Simulation summary

Pb4SSe2Te in #10; DFT-r2SCAN (remark: doubtful); harmonic mean of the directional hole effective masses: 0.122 m₀
BaMgAg2Te2F2 in #99; r2SCAN-L; harmonic mean of the directional hole effective masses: 0.631 m₀
YScV2O8 in #82; GAM; harmonic mean of the directional hole effective masses: 2.105 m₀
ScAs3Se6 in #160; mBEEF; harmonic mean of the directional hole effective masses: 0.624 m₀
LiNa2BN2 in #139; DFT-PBEsol (remark: doubtful); harmonic mean of the directional hole effective masses: 2.629 m₀
YScAlN3 in #156; rev-vdW-DF2; harmonic mean of the directional hole effective masses: 0.433 m₀
LiCdPSe4 in #82; optB88-vdW; harmonic mean of the directional hole effective masses: 0.778 m₀; G_VRH: 9.41 GPa; VRH Young's modulus: 24.97 GPa; C11: 35.25 GPa; C12: 14.16 GPa
Cs3VO2S2 in #44; DFT-PBEsol; harmonic mean of the directional hole effective masses: 3.957 m₀
MgZnCdHgSe4 in #82; rev-vdW-DF2; harmonic mean of the directional hole effective masses: 0.147 m₀
Lu3ScS8 in #1; DFT-PBEsol; harmonic mean of the directional hole effective masses: 0.787 m₀; G_VRH: 35.85 GPa; VRH Young's modulus: 93.75 GPa; Poisson's ratio (Voigt–Reuss–Hill average): 0.308; longitudinal wave speed cL in a polycrystal: 4.798 km s⁻¹
Sr2SbI in R-3m; DFT (LDA); harmonic mean of the directional hole effective masses: 0.429 m₀
Ca3SnSe4 in Cmmm; DFT-r2SCAN; harmonic mean of the directional hole effective masses: 0.701 m₀; G_VRH: 32.44 GPa; VRH Young's modulus: 80.58 GPa; Poisson's ratio (Voigt–Reuss–Hill average): 0.242; longitudinal wave speed cL in a polycrystal: 4.708 km s⁻¹
CdGaPSe in #160; DFT-r2SCAN; harmonic mean of the directional hole effective masses: 0.220 m₀
MgCd3SeTe3 in #8; mBJ; harmonic mean of the directional hole effective masses: 0.470 m₀
ZrV2O4 in #74; optPBE-vdW; harmonic mean of the directional hole effective masses: 0.837 m₀; max. atomic spin moment ms: 2.101 μ_B
LiTlGeF6 in P312; DFT-PBEsol; harmonic mean of the directional hole effective masses: 1.208 m₀; G_VRH: 12.49 GPa; VRH Young's modulus: 32.95 GPa; C11: 49.55 GPa; C12: 22.45 GPa